First-principles data

DFT-HSE06 gives La2RhNi8Al (Cmmm) a N(E) within ~0.4 eV of E_F of 0.535 states/eV per atom. DFT-HSE06 predicts that the (110) tetragonal AuPd3Fe2 surface (P4/mmm, No. 123) (3.9 Å film) has a theoretical band-gap energy of 0.0 eV. DFT-PBEsol predicts that a neutral Hg vacancy in SrHgSn (Cmc21) (24-atom cell) has a N(E) within ~0.4 eV of E_F of 0.320 states/eV per atom. HSEsol predicts that a neutral Cu antisite on the Ga site (Cu_Ga) in monoclinic Ga2Cu7Ca3 (C2/m, No. 12) (36-atom cell) has a N(E) within ~0.4 eV of E_F of 0.377 states/eV per atom.